First-principles data

We ran MACE-MPA-0 (machine-learned potential) on Ta substituting for Ca (4-fold site) in Ca5Pd2 (P-1) (1 in 20) and found that its energy of substitution is 2.17 eV.